Compound & Symmetry & System & Functional & Remark & Formation energy [eV per atom] & experimental value \\
\hline
Hf$_{3}$VSe$_{8}$ (hafnium vanadium selenide) & C2/m & two-dimensional crystal, 1L & optB88-vdW & doubtful: it includes the strain energy of another functional's geometry & -1.11 & - \\
NaLiPtH$_{4}$ (sodium lithium platinum hydride) & I$\bar{4}$m2 & - & GGA-PBE & - & -0.37 & - \\
ordered Ge$_{0.5}$Si$_{0.5}$O$_{2}$ & P$\bar{4}$2$_{1}$m & - & GGA-PBE & doubtful: it includes the strain energy of another functional's geometry & -1.94 & - \\
BaScAlB$_{2}$O$_{7}$ & R3 & - & r²SCAN & - & -3.11 & - \\
Th$_{4}$AsP$_{3}$Te$_{4}$ & I$\bar{4}$2m & - & LDA & doubtful: it includes the strain energy of another functional's geometry & -1.17 & - \\
half-Heusler TiNiSi & - & - & MACE-MPA-0+D3(BJ) (machine-learned potential) & - & -0.74 & - \\
BiSbSe$_{2}$Te & R3m & two-dimensional crystal, 1L & r2SCAN+rVV10 & - & -0.21 & - \\
WMoO4 & Cm & - & GGA-PBE & doubtful: it includes the strain energy of another functional's geometry & -1.92 & - \\
In$_{3}$As$_{2}$Sb & Cm & - & GGA-PBE & - & -0.18 & - \\
Ga4AlAs2P2Sb & Cm & - & SevenNet-l3i5 (machine-learned potential) & - & -0.35 & - \\
GeHfSiO$_{6}$ & P2 & - & GGA-PBEsol & doubtful: it includes the strain energy of another functional's geometry & -2.61 & - \\
PbC$_{2}$O$_{4}$ & P$\bar{1}$ & - & LDA & - & -1.35 & formation enthalpy = -1.261 eV/atom (298 K) \\
Na$_{2}$Te (sodium telluride) & Pnma & - & MACE-MPA-0 (machine-learned potential) & - & -0.93 & Na2Te (Fm-3m): formation enthalpy = -349.4 kJ/mol (298 K) \\
BiSbAsPO$_{10}$ & P1 & - & r²SCAN & doubtful: it includes the strain energy of another functional's geometry & -1.50 & - \\
Ru2HgSi & P4/mmm & - & PET-OMat-S (machine-learned potential) & - & -0.07 & - \\
AuTlI$_{4}$ (gold thallium iodide) & P2$_{1}$/c & two-dimensional crystal, 1L & GGA-PBE & doubtful: it includes the strain energy of another functional's geometry & -0.37 & - \\
Ga$_{8}$Al$_{2}$AsP$_{3}$Sb$_{6}$ & P1 & - & PBE+D3 & doubtful: it includes the strain energy of another functional's geometry & -0.25 & - \\
intermetallic CoNiCuPd & Pmm2 & - & SevenNet-l3i5 (machine-learned potential) & - & 0.00 & - \\
orthorhombic MgGeN2 & Pna21 & - & PET-OMat-S (machine-learned potential) & - & -0.63 & - \\
MgCd$_{2}$Te$_{3}$ (magnesium cadmium telluride) & P3m1 & - & LDA & doubtful: it includes the strain energy of another functional's geometry & -0.45 & - \\
ordered Ta$_{0.75}$Nb$_{0.25}$S$_{2}$ & P$\bar{3}$m1 & two-dimensional crystal, 1L & optB88-vdW & doubtful: it includes the strain energy of another functional's geometry & -1.19 & - \\
Na$_{6}$Mn$_{2}$C$_{2}$AsPO$_{14}$ & Pm & - & optB86b-vdW & doubtful: it includes the strain energy of another functional's geometry & -1.91 & - \\
AlNO$_{4}$ & I$\bar{4}$ & - & SevenNet-l3i5 (machine-learned potential) & - & -1.03 & - \\
WMoS2Te2 & Cm & - & r2SCAN+D3(BJ) & - & -0.57 & - \\
ordered W$_{0.5}$Mo$_{0.5}$Si$_{2}$ & C2/m & - & SevenNet-l3i5 (machine-learned potential) & - & -0.44 & - \\
orthorhombic LaInO3 & Pnma & - & GGA-PBE & - & -2.52 & - \\
Ni$_{2}$Ge (nickel germanide) & Pnma & - & GGA-PBEsol & doubtful: it includes the strain energy of another functional's geometry & -0.30 & formation enthalpy = -111 kJ/mol, or -0.383 eV/atom \\
intermetallic FeCo$_{3}$ & C2/c & - & GGA-PBEsol & - & 0.03 & - \\
Mg$_{4}$ZnHg$_{3}$Se$_{2}$Te$_{6}$ & Cm & - & PBEsol+D3(BJ) & doubtful: it includes the strain energy of another functional's geometry & -0.43 & - \\
intermetallic Li$_{4}$Mg$_{8}$GaAg$_{3}$ & Pm$\bar{3}$m & - & GGA-PBE & - & -0.22 & - \\
Ti$_{3}$Co$_{2}$NiGe$_{3}$ (titanium cobalt nickel germanide) & Amm2 & - & SevenNet-0 (machine-learned potential) & - & -0.67 & - \\
In3Ga3SbP5 & P31m & - & PET-OMat-S+D3(BJ) (machine-learned potential) & - & -0.23 & - \\